PET-MAD-S 1.6 (machine-learned potential) predicts that hexagonal Cr2CO (space group #187) has a lowest ω_opt(Γ) (< 0 if imaginary) of 213.3 cm^-1.